Calculated properties

Compound; Space group; System; Functional; Remark; Result
a-Al2O3 with a surface OH coverage of 7.2 per nm²; -; "reaction O-H* + Mo(NMe2)4 → O-Mo(NMe2)3* + HNMe2 (Mo(NMe2)4 = tetrakis(dimethylamido)molybdenum) at a full inhibitor layer of acetylacetone (enol) (bound by Hacac + OH* → C5H7O2* + H2O; 3.6 per nm²), 1.11 nm² cell"; r²SCAN+rVV10; "a surface atom is drawn up, over an unknown barrier; an unconfirmed saddle; one patch of a glass that a learned potential made; the slab has a lower form"; "r‡(H–N) for the reacting atoms 1.36 Å; r‡(Mo–O) for the reacting atoms 2.17 Å; r‡(O–H) for the reacting atoms 1.14 Å; r‡(Mo–N) for the reacting atoms 2.27 Å"
polar orthorhombic zirconia; -; potassium-on-zirconium substitution; r²SCAN; -; "unpaired electron number in the q = +3 state 0.0; unpaired electron number in the q = +1 state 0.0; unpaired electron number in the q = 0 state 1; unpaired electron number in the q = -1 state 0.0; unpaired electron number in the q = -2 state 1; unpaired electron number in the q = -3 state 0.0"
methylated a-SiO2 (SiOCH model) with 2.8 Si-CH3 and 1.4 OH per nm²; -; methanesulfonic acid adsorbed, 1.45 nm² cell; optB88-vdW//r²SCAN+rVV10; "not checked against measurements; one patch of a glass that a learned potential made; the slab may have a lower form"; molecular adsorption energy (negative if bound) -1.10 eV
neutral K atom interacting with a neutral Xe atom in vacuum; -; lowest electronic state found, relative to the separate atoms; scalar-relativistic Hartree-Fock; not checked against measurements; "interaction energy at a separation of 1.2 Å 102.8 eV; interaction energy at a separation of 1.3 Å 74.82 eV; interaction energy at a separation of 1.4 Å 55.68 eV; interaction energy at a separation of 1.5 Å 41.74 eV; interaction energy at a separation of 1.6 Å 31.53 eV; interaction energy at a separation of 1.8 Å 17.97 eV"
gas-phase reaction Sc(OiPr)3 + H2O → Sc(OH)(OiPr)2 + iPrOH; -; -; r²SCAN-D4//PBE0-D3(BJ); "not checked against measurements; the saddle lies below the separated products; the reactants first form a complex; the barrier from the reactants' complex may be much higher"; one-step activation enthalpy at 298 K relative to the separated reactants -81.2 kJ mol⁻¹
InGaZnO4 (IGZO); No. 10; gallium on the zinc site adjacent to an oxygen interstitial, Ga and Zn ordered in rows, charge -1, C1 symmetry, local vibrational mode: the only one found about its light atoms; r²SCAN; further local modes may be missing; "fraction of the mode's kinetic energy localized on the defect's O atom 0.67; mode kinetic energy fraction on the top contributor of 3 nearby O atoms 0.13; squared amplitude of the normalised mass-weighted eigenvector on a nearby O atom (2nd largest value among 3 such atoms) 0.07; normalised kinetic energy distribution (KED) weight of the O atom contributing 3rd most to the mode out of 3 nearby 0.05; fraction of the mode's kinetic energy on a Ga atom 1.80 Å from the defect's O atom 0.03; fraction of the mode's kinetic energy on a Ga atom 1.82 Å from the defect's O atom 0.02"
production of OH⁻ plus CrO by dissociative attachment of a free electron to vapor-phase CrO(OH); -; -; B2GP-PLYP-D3(BJ)//ωB97X-D3(BJ); "not checked against measurements; spin-contaminated"; thermochemical threshold at 0 K 3.27 eV
an isolated pair of neutral Ne and Ru atoms; -; lowest electronic state found, spin-unrestricted; scalar-relativistic LDA; unlike r2SCAN's; "net number of unpaired spins at a separation of 0.3 Å 0.00; net number of unpaired spins at a separation of 0.35 Å 0.00; net number of unpaired spins at a separation of 1.8 Å 2"
β-Si3N4(0001) functionalized with NH2 at 6.0/nm² and NH at 6.0/nm²; -; "band of the C-O stretch of CO bonded to Mo (the higher in wavenumber of 2 such; one mode per cell) at the reacting site after the step Mo(CO)6 → Mo(CO)5* + CO, 1.5 nm² cell"; PBEsol; "not checked against measurements; the product may have lower forms"; IR intensity per cell with the field normal to the surface 110 km/mol
the reaction cyclo[C(CHCH2)CHCHCHCH]* → cyclo[C(CHCH)CHCHCHCH]* + H* on Ir(111); -; -; harmonic transition-state theory on RPBE//rev-vdW-DF2; -; "log₁₀ of the forward rate constant k_f (s⁻¹) at 200 °C 6.1; log₁₀ of the forward rate constant k_f (s⁻¹) at 300 °C 7.4; log₁₀ of the forward rate constant k_f (s⁻¹) at 400 °C 8.3; log10 of the reverse rate constant in s⁻¹ at 300 °C, per site at unit coverages 7.1"
AuAl2; Fm-3m; Al on Au's site; r²SCAN + defect scattering theory; "not checked against measurements; spin-orbit coupling would change it"; Δρ_0/c in the dilute limit 2.38 μΩ cm per at.%
gas-phase reaction MoCpMe(CO)3 → MoMe(CO)3 + Cp; -; -; ωB97M-V//PBE0-D3(BJ); not checked against measurements; "bond dissociation enthalpy at 298 K 418.6 kJ mol⁻¹; Gibbs free energy change of the reaction at 298 K and 1 bar 352 kJ mol⁻¹; Gibbs free energy change of the reaction at 500 K and 1 bar 306 kJ mol⁻¹; Gibbs free energy change of the reaction at 700 K and 1 bar 262 kJ mol⁻¹"
gas-phase reaction SiMe2Cl2 + HF → SiMeFCl2 + CH4; -; -; transition-state theory on PBE0-D3(BJ); "not checked against measurements; the barrier from the reactants' complex may be much higher"; "lg(k′/s⁻¹) at 200 °C and 100 Pa coreactant partial pressure, pseudo-first-order -13.7; lg(k′/s⁻¹) at 300 °C and 100 Pa coreactant partial pressure, pseudo-first-order -10.8; lg(k′/s⁻¹) at 400 °C and 100 Pa coreactant partial pressure, pseudo-first-order -8.8"
aqueous oxidation of the Ge-Si bond of GeH-Si at a corner of a ten-atom cage cut from silicon and capped with H, as on a (111) face, with Si elsewhere (a cluster model of SiGe) by peracetic acid; -; 3 further explicit waters, etchant at 1 mol/L, multistep oxidation; LC-ωPBE-D3(BJ)/SMD//B3LYP-D4; "this method missed its lab check; the change with temperature is unreliable; ωB97M-V's barriers for Ge and SiGe are far above those from measured etch rates"; decadic logarithm of the Eyring–Polanyi rate per bond in s⁻¹ at 80 °C with etchant at 1 mol dm⁻³ -9.0
IrSi (iridium monosilicide); No. 62; free-standing wire, 0.62 nm across and running along [100],, 12 atoms per repeat, as Ir6Si6; r²SCAN; -; "fraction of bulk bonds broken in the ideal cut (bond cutoff 2.89 Å) 33 %; undercoordinated atom fraction (as cut, before relaxation) 92 %"
RhAl (rhodium aluminide); No. 221; isolated 0.63 nm thick (110) slab, 3 atomic layers, with 8 Cl atoms/nm² adsorbed in an ordered layer on the top face; r²SCAN; -; DOS(E_F) normalised by the number of atoms in the conductor 0.342 states/(eV atom)
wurtzite-type AlN with calcium substituted on 16.7% and germanium on 16.7% of the cation sites; -; stress-free, one quasi-random Al32Ca8Ge8N48 cell; PBEsol; -; "ε_11^S (static, ⊥ c) 9.81; static dielectric constant along c at fixed strain 11.21"
the gas-phase dissociative electron attachment e⁻ + TiCpMe3 → TiCpMe2⁻ + CH3; -; -; B2GP-PLYP-D3(BJ)//ωB97X-D3(BJ); not checked against measurements; thermochemical threshold at 0 K 1.97 eV
gas-phase ion-pair formation e⁻ + EtPO3H2 → CH3CHP(O)(OH)2⁺ (rearranged) + H⁻ + e⁻; -; parent molecule: ethylphosphonic acid; PBE0-D3(BJ)//ωB97X-D3(BJ); not checked against measurements; thermochemical threshold at 0 K 9.92 eV
4H-SiC; P63mc; V on Si's site, 4H polytype, quasi-cubic (k) Si site, charge -1, 2 unpaired electrons, no free-carrier scattering, 1e20 defects/cm³, averaged over directions; PBEsol (partly with r²SCAN force constants) + T-matrix and Boltzmann transport; "the same calculation in r2SCAN missed its lab check on dopants that give free carriers; the defect's scattering is probably a little low; leaves out scattering by the defect's spin or reorientation; from a small supercell, whose images affect the defect strongly; sensitive to a small gap between the defect's levels"; "200 K lattice thermal conductivity 343 W m-1 K-1; 400 K lattice thermal conductivity 142 W m-1 K-1; 600 K lattice thermal conductivity 95.2 W m-1 K-1"
loss of one H atom from adsorbed CH3CHO to the Rh(111) surface, leaving CH3CO* and H*; -; -; RPBE//rev-vdW-DF2; the saddle is mainly another motion than the bond's breaking; "barrier height from the adsorbed reactant to the transition state 0.15 eV; apparent activation energy relative to the gas-phase reactant 0.17 eV"
cyclo[C(CHCH)CHCHCHCH](ads) on RuAl(100), Al-terminated; -; -; rev-vdW-DF2; -; "minimum adsorbate–surface C–Al distance 2.04 Å; r_max(C–C), adsorbate-internal bonds 1.45 Å"
gas-phase dissociative ionization e⁻ + GeMe3(StBu) → GeMe3⁺ + StBu + 2 e⁻; -; -; PBE0-D3(BJ)//ωB97X-D3(BJ); not checked against measurements; thermochemical threshold at 0 K 9.59 eV
amorphous Al2SiO5 network; -; reaction Si-O + HF → Si-F + H-O of one molecule with one Si-O bond, at one 1.58 Å bond picked for a low transition state, with the attacked Si bonded to 4 O, and the leaving O to 1 Si and 1 Al at an angle of 142° to the bond; r²SCAN+rVV10; "this method missed its lab check on reaction energies; a learned potential made the glass; other bonds change too; the search is unsure in glasses with a metal; the attacked bond doesn't fully break"; reaction energy relative to the gas-phase molecule and the pristine glass (negative = exothermic) -0.54 eV
homogeneous gas reaction GeH4 + SiH2 → GeH3SiH3 (bond insertion); -; -; ωB97M-V//ωB97X-D3(BJ); -; "molar reaction enthalpy Δ_rH at T = 298 K -233.9 kJ mol⁻¹; ΔG_rxn (100 °C, 1 bar) -183.9 kJ mol⁻¹; ΔG_rxn (200 °C, 1 bar) -170.5 kJ mol⁻¹; ΔG_rxn (300 °C, 1 bar) -157.3 kJ mol⁻¹; ΔG_rxn (400 °C, 1 bar) -144.3 kJ mol⁻¹"
single Ru adatom on the Ta(110) surface; -; -; transition-state theory on RPBE with r²SCAN+rVV10's prefactor; the same calculation in r2SCAN+rVV10 missed its lab check on barriers; "single-path hopping rate in the most favourable direction at 25 °C 18 s⁻¹; single-path hopping rate in the most favourable direction at 100 °C 2900 s⁻¹; single-path hopping rate in the most favourable direction at 250 °C 930000 s⁻¹; single-path hopping rate in the most favourable direction at 400 °C 2.3e+07 s⁻¹"
MoO2Cl* → MoO2* + Cl* on the Mo/Si-terminated (110) surface of tetragonal MoSi2; -; -; rev-vdW-DF2; "this method missed its lab check; the barrier may be too low, as DFT didn't follow the whole path; the saddle is mainly another motion than the bond's breaking"; barrier height from the adsorbed reactant to the transition state 0.79 eV
ZrRhSn; No. 190; r2SCAN structure; r²SCAN + Boltzmann transport with a constant mean free path; not checked against measurements; "[ρ(B) − ρ(0)]/ρ(0) (orbital, B ⊥ J, mean of three axes, Bλ = 100 T nm) 1.1 %; [ρ(B) − ρ(0)]/ρ(0) (orbital, B ⊥ J, mean of three axes, Bλ = 1000 T nm) 48 %; longitudinal orbital magnetoresistance Δρ/ρ at Bℓ = 100 T nm, averaged over three axes 0.67 %; longitudinal orbital magnetoresistance Δρ/ρ at Bℓ = 1000 T nm, averaged over three axes 29 %"
gas-phase reaction V(NHMe)4 → VH(NHMe)3 + HN=CH2; -; -; ωB97M-V//PBE0-D3(BJ); "not checked against measurements; the saddle lies below the separated products"; "enthalpy of activation, ΔH‡, at T = 298 K for one step 182.1 kJ mol⁻¹; G_TS − G_reactants at 298 K and 1 bar, single step 181 kJ mol⁻¹; G_TS − G_reactants at 500 K and 1 bar, single step 180 kJ mol⁻¹; G_TS − G_reactants at 700 K and 1 bar, single step 180 kJ mol⁻¹"
gas-phase reaction BCl2(acac) → BCl2 + acac; -; acac: acetylacetonato; r²SCAN-D4//PBE0-D3(BJ); not checked against measurements; bond dissociation enthalpy at 298 K 535.4 kJ mol⁻¹
amorphous ternary oxide containing indium and gallium in a mole ratio of 2 to 1; -; "O atom (bonded to 2 In and 2 Ga; 3.62 Å from the defect) at interstitial H (charge -1; as a hydroxyl; nearest metals In at 2.4 Å, In at 2.6 Å, In at 2.7 Å, In at 2.8 Å and Ga at 3.1 Å)"; r²SCAN; "not checked against measurements; a learned potential made the glass; metals trap two of the electrons, and in HSE06 such forms are almost never as stable as charge +1; without the cell's charged background, about 0.2 eV higher per unit of positive charge; with the core hole its sign may differ"; "initial-state O 1s binding energy relative to the average for oxygen in the defect-free film 0.50 eV; change in the atom's initial-state O 1s binding energy on introducing the defect 0.13 eV"
TiSi (titanium monosilicide); No. 62; 0.2 at.% excess Ti; r²SCAN + transition-state theory with r²SCAN vibrations; "this method missed its lab check on diffusion in compounds; leaves out a mechanism that could be faster; uses lower magnetic states in which it wasn't relaxed; a lower path may exist"; "-d ln D/d(1/k_BT) at 300 °C, D being the net-transport (not tracer) diffusivity of Ti along b 1.54 eV; log₁₀ of the b-axis Ti diffusivity for net mass transport (not the tracer diffusivity) in cm²/s at 100 °C -26.3; log₁₀ of the b-axis Ti diffusivity for net mass transport (not the tracer diffusivity) in cm²/s at 300 °C -19.0; log₁₀ of the b-axis Ti diffusivity for net mass transport (not the tracer diffusivity) in cm²/s at 400 °C -17.0; D_0 of Ti for net transport (not tracer), ∥ b 4e-06 cm²/s; activation volume for net-transport (non-tracer) diffusion of Ti along the b axis 0.29 atomic volumes"